Simulation summary

When Ga-site Na in chalcopyrite CuGaSe2 (I-42d) (on 1 of 10 sublattice sites) is calculated with r2SCAN+D3(BJ)-ATM (remark: doubtful: the moment doesn't fit the electron count, so bands are partly filled on this k-mesh), the net spin magnetic moment per cell is 1.185 Bohr magnetons and the highest spin magnetic moment among all atomic sites is 0.066 Bohr magnetons.

When Pb substituting for Pd in B2 PdCu (Pm-3m) (1 in 16) is calculated with HSE06, the energy of substitution is -0.22 eV.

We ran BEEF-vdW on the (10-11) CeAl2Ge2 surface (P-3m1) (9.7 Å thin film) and found that its work function φ is 3.82 eV.

When the (100) YPt2Si surface (Pnma) (10.9 Å thin film) is calculated with r2SCAN+SOC, the surface energy per unit area is 1.91 J/m^2.